Calculated properties

According to rev-vdW-DF2, KMnAs (P4/nmm, tetragonal) (remark: not the ground state) has a density of 3.590 g/cm^3, an avg. NN distance r_NN of 2.687 angstrom, an a-axis length of 3.839 angstrom, a c-axis lattice parameter of 10.60 angstrom and an avg. NN distance at the K site (12 neighbors) of 3.631 angstrom. Experimentally, KMnAs (P4/nmm) has a = 4.391, c = 7.791 Å (neutron powder diffraction). According to DFT (PBEsol), MoCo2Ni (P4/mmm) has a density of 10.09 g/cm^3, an avg. NN distance r_NN of 2.497 angstrom, an a-axis length of 3.601 angstrom, a c-axis lattice parameter of 3.461 angstrom and an avg. NN distance at the Mo site (12 neighbors) of 2.513 angstrom. According to r²SCAN+rVV10, MoPt2Se6 (C2/m, monoclinic) has a density of 8.209 g/cm^3, an avg. NN distance r_NN of 2.527 angstrom, an a-axis length of 12.69 angstrom, a unit-cell edge length b of 3.694 angstrom, a c-axis lattice parameter of 8.389 angstrom and a lattice parameter β (conventional cell) of 99.13 °. According to r2SCAN meta-GGA, Sc5TiZn6 (Immm) has a density of 5.122 g/cm^3, an avg. NN distance r_NN of 2.832 angstrom, an a-axis length of 4.669 angstrom, a unit-cell edge length b of 6.592 angstrom, a c-axis lattice parameter of 14.01 angstrom and an avg. NN distance at the Sc site (14 neighbors) of 3.051 angstrom. At the r2SCAN meta-GGA level, GaCoF6 (R-3, rhombohedral) shows a density of 4.324 g/cm^3, an avg. NN distance r_NN of 1.893 angstrom, an a-axis length of 4.945 angstrom, a c-axis lattice parameter of 13.20 angstrom and an avg. NN distance at the Ga site (6 neighbors) of 1.890 angstrom. At the HSE06 hybrid DFT level, BeZnSe2 (Cm) shows a density of 4.815 g/cm^3 and an avg. NN distance r_NN of 2.287 angstrom. According to r2SCAN meta-GGA, Sr2RuAgZn6 (C2/m, monoclinic) has a density of 5.849 g/cm^3, an avg. NN distance r_NN of 2.620 angstrom, an a-axis length of 11.15 angstrom, a unit-cell edge length b of 6.701 angstrom, a c-axis lattice parameter of 6.867 angstrom and a lattice parameter β (conventional cell) of 120.8 °. At the r²SCAN+D3(BJ) level, Bi4Sb2S9 (Cm, monoclinic) shows a density of 5.940 g/cm^3, an avg. NN distance r_NN of 2.719 angstrom, an a-axis length of 18.79 angstrom, a unit-cell edge length b of 3.970 angstrom, a c-axis lattice parameter of 13.09 angstrom and a lattice parameter β (conventional cell) of 128.4 °. According to DFT (PBEsol), TbPtP (F-43m, cubic) has a density of 10.57 g/cm^3, an avg. NN distance r_NN of 2.698 angstrom, an a-axis length of 6.230 angstrom and an avg. NN distance at the P site (4 neighbors) of 2.698 angstrom. According to DFT (PBEsol), ScAu6Zn (P4/mmm, tetragonal) has a density of 15.83 g/cm^3, an avg. NN distance r_NN of 2.873 angstrom, an a-axis length of 5.783 angstrom, a c-axis lattice parameter of 4.054 angstrom and an avg. NN distance at the Sc site (12 neighbors) of 2.891 angstrom. At the r2SCAN meta-GGA level, ZrGeO4 (R-3m, rhombohedral) shows a density of 6.286 g/cm^3, an avg. NN distance r_NN of 2.093 angstrom, an a-axis length of 3.477 angstrom, a c-axis lattice parameter of 17.25 angstrom and an avg. NN distance at the Ge site (8 neighbors) of 2.094 angstrom. At the DFT (PBEsol) level, AgZn2AlSe4 (Pm, monoclinic) shows a density of 5.152 g/cm^3, an avg. NN distance r_NN of 2.416 angstrom, an a-axis length of 6.684 angstrom, a unit-cell edge length b of 3.977 angstrom, a c-axis lattice parameter of 7.052 angstrom and a lattice parameter β (conventional cell) of 90.18 °. At the DFT (PBEsol) level, Ru5Co (Pmmm, orthorhombic) shows a density of 12.14 g/cm^3, an avg. NN distance r_NN of 2.572 angstrom, an a-axis length of 2.642 angstrom, a unit-cell edge length b of 3.711 angstrom, a c-axis lattice parameter of 7.869 angstrom and an avg. NN distance at the Ru site (8 neighbors) of 2.623 angstrom. According to HSE06 hybrid DFT, BaAgPTe4 (I-4) has a density of 4.631 g/cm^3, an avg. NN distance r_NN of 2.650 angstrom, an a-axis length of 8.085 angstrom, a c-axis lattice parameter of 8.630 angstrom and a mean first-shell distance at the Te site of 2.460 angstrom. At the rev-vdW-DF2 level, Ta2S8ICl (C2, monoclinic) shows a density of 4.563 g/cm^3, an avg. NN distance r_NN of 2.339 angstrom, an a-axis length of 9.079 angstrom, a unit-cell edge length b of 10.73 angstrom, a c-axis lattice parameter of 6.189 angstrom and a lattice parameter β (conventional cell) of 109.5 °. According to r2SCAN meta-GGA, Rh3Cu2Ag2 (I4/mmm) has a density of 10.93 g/cm^3 and an avg. NN distance r_NN of 2.661 angstrom.